First-principles data

At the r²SCAN with HSE06 band edges level, a nitrogen-on-oxygen substitution in antiferroelectric PbZrO$_3$ (site 4f at 0 0.5 0.27) shows an emission FWHM at 300 K for electron capture in charge state 0 of 0.55 eV. According to r²SCAN with HSE06 band edges, a nitrogen-site vacancy in InAlN$_2$ [I$\bar{4}$2d, #122] (remark: further charges may be stable) has an emission FWHM at 300 K for electron capture in charge state +2 of 0.47 eV. According to r²SCAN with HSE06 band edges, a potassium antisite on the erbium site in KErO$_2$ [R$\bar{3}$m, #166] (remark: further charges may be stable) has an emission FWHM at 300 K for electron capture in charge state -1 of 0.61 eV. According to r²SCAN with HSE06 band edges, a potassium-on-barium substitution in NaBa$_4$Sb$_3$O$_{12}$ [Im$\bar{3}$m, #229] (remark: further charges may be stable) has an emission FWHM at 300 K for electron capture in charge state 0 of 0.62 eV. At the r²SCAN with HSE06 band edges level, a magnesium-on-gallium substitution in alpha-Ga$_4$GeO$_8$ (site 4i at 0.24 0 0.64) (remark: further charges may be stable) shows an emission FWHM at 300 K for electron capture in charge state 0 of 0.69 eV. At the r²SCAN with HSE06 band edges level, an oxygen-site vacancy in pseudobrookite MgTi$_2$O$_5$ (site 8f at 0 0.05 0.11) (remark: further charges may be stable) shows a full width at half maximum of the emission band at 300 K for hole capture at charge +1 of 0.71 eV. According to r²SCAN with HSE06 band edges, a strontium antisite on the zirconium site in SrZr(PO$_4$)$_2$ [P$\bar{1}$, #2] (remark: further charges may be stable) has an emission FWHM at 300 K for electron capture in charge state -1 of 0.83 eV. According to r²SCAN with HSE06 band edges, an aluminum-on-titanium substitution in Ruddlesden–Popper Sr$_3$Ti$_2$O$_7$ [I4/mmm, #139] has an emission FWHM at 300 K for electron capture in charge state 0 of 0.66 eV. At the r²SCAN with HSE06 band edges level, a gallium antisite on the yttrium site in Y$_3$Ga$_5$O$_{12}$ [Ia$\bar{3}$d, #230] (remark: further charges may be stable) shows an emission FWHM at 300 K for electron capture in charge state +1 of 0.66 eV. At the r²SCAN with HSE06 band edges level, a nitrogen-on-sulfur substitution in tetragonal SiS$_2$ shows an emission FWHM at 300 K for electron capture in charge state 0 of 0.49 eV. According to r²SCAN+rVV10 with HSE06 band edges, O on F's site in Sn3F8 [P21/c] (site 4e at 0.31 0.04 0.14) has an emission FWHM at 300 K for electron capture in charge state 0 of 0.70 eV. At the HSE06 level, a hydrogen-on-oxygen substitution in rutile TiO$_2$ (remark: further charges may be stable) shows a full width at half maximum of the emission band at 300 K for hole capture at charge 0 of 0.70 eV. At the r²SCAN+rVV10 with HSE06 band edges level, Se vacancy in Sr2GeSe4 [Ama2] (site 8c at 0.06 0.28 0.14) (remark: further charges may be stable) shows an emission FWHM at 300 K for electron capture in charge state +1 of 0.49 eV. At the DD-RSH-CAM level, O on F's site in rutile MgF2 [P42/mnm] (remark: further charges may be stable) shows a full width at half maximum of the emission band at 300 K for hole capture at charge -1 of 0.92 eV. At the r²SCAN with HSE06 band edges level, an oxygen-site vacancy in BaPd(SO$_4$)$_2$ [C2/m, #12] (site 8j at 0.0 0.26 0.31) (remark: further charges may be stable) shows a full width at half maximum of the emission band at 300 K for hole capture at charge -1 of 0.65 eV. According to r²SCAN with HSE06 band edges, an yttrium-site vacancy in RbYO$_2$ [R$\bar{3}$m, #166] has an emission FWHM at 300 K for electron capture in charge state -2 of 0.59 eV. At the r²SCAN with HSE06 band edges level, an antimony-on-germanium substitution in Cu$_2$ZnGeSe$_2$S$_2$ [Pmn2$_1$, #31] shows an emission FWHM at 300 K for electron capture in charge state +1 of 0.26 eV. At the r²SCAN+rVV10 with HSE06 band edges level, an oxygen-on-antimony substitution in GaAlSb$_2$ [I$\bar{4}$2d, #122] (remark: further charges may be stable) shows an emission FWHM at 300 K for electron capture in charge state +1 of 0.33 eV. At the r²SCAN with HSE06 band edges level, a lithium-site vacancy in Rb$_2$Li$_2$SiO$_4$ [P$\bar{1}$, #2] (site 2i at 0.43 0.19 0.44) (remark: further charges may be stable) shows an emission FWHM at 300 K for electron capture in charge state 0 of 0.76 eV. At the r²SCAN with HSE06 band edges level, a vanadium-on-gallium substitution in Ga$_4$As$_3$P [P$\bar{4}$3m, #215] shows a full width at half maximum of the emission band at 300 K for hole capture at charge -1 of 0.22 eV. At the r²SCAN+rVV10 with HSE06 band edges level, a lithium-on-calcium substitution in CaSn$_2$F$_6$ [P$\bar{1}$, #2] shows an emission FWHM at 300 K for electron capture in charge state 0 of 0.68 eV. At the r²SCAN+rVV10 with HSE06 band edges level, F on S's site in Mg4Se3S [Pmn21] shows a full width at half maximum of the emission band at 300 K for hole capture at charge 0 of 0.54 eV. At the r²SCAN with HSE06 band edges level, a carbon-site vacancy in SiC [P3m1, #156] (site 1c at 2/3 1/3 0.95) shows a full width at half maximum of the emission band at 300 K for hole capture at charge +1 of 0.50 eV. According to r²SCAN with HSE06 band edges, N on O's site in NbO(AsO4) [P4/n] (site 8g at 0.05 0.7 0.77) (remark: further charges may be stable) has an emission FWHM at 300 K for electron capture in charge state 0 of 0.71 eV. At the r²SCAN with HSE06 band edges level, O on F's site in PdF4 [Fdd2] (site 16b at 0.11 0.09 0.26) shows a full width at half maximum of the emission band at 300 K for hole capture at charge -1 of 0.25 eV. At the r²SCAN with HSE06 band edges level, Y vacancy in SrY2O4 [Pnma] (site 4c at 0.08 0.25 0.39) (remark: further charges may be stable) shows an emission FWHM at 300 K for electron capture in charge state -2 of 0.63 eV. At the r²SCAN with HSE06 band edges level, N on O's site in AuOF [R-3] shows a full width at half maximum of the emission band at 300 K for hole capture at charge -1 of 0.45 eV. At the r²SCAN with HSE06 band edges level, a selenium-site vacancy in ZnBeSe$_2$ [I$\bar{4}$2d, #122] (remark: further charges may be stable) shows an emission FWHM at 300 K for electron capture in charge state +2 of 0.49 eV. At the r²SCAN+rVV10 with HSE06 band edges level, an arsenic antisite on the gallium site in CuAu-I-type Ga$_2$SbAs (remark: further charges may be stable) shows an emission FWHM at 300 K for electron capture in charge state +1 of 0.22 eV. At the r²SCAN with HSE06 band edges level, a fluorine-on-sulfur substitution in Mg$_2$GeS$_4$ [Pnma, #62] (site 8d at 0.17 0.52 0.25) (remark: further charges may be stable) shows a full width at half maximum of the emission band at 300 K for hole capture at charge -1 of 0.53 eV. At the r²SCAN with HSE06 band edges level, a silicon antisite on the copper site in Tb$_3$CuSiSe$_7$ [P6$_3$, #173] (remark: further charges may be stable) shows an emission FWHM at 300 K for electron capture in charge state +2 of 0.29 eV. At the r²SCAN with HSE06 band edges level, Al on Si's site in BaSiO3 [R-3m] (site 6c at 0 0 0.38) (remark: further charges may be stable; Its formation energy is below zero at every Fermi level, so either the crystal takes up this defect in bulk, or a competing phase that would limit it isn't listed) shows an emission FWHM at 300 K for electron capture in charge state 0 of 0.81 eV.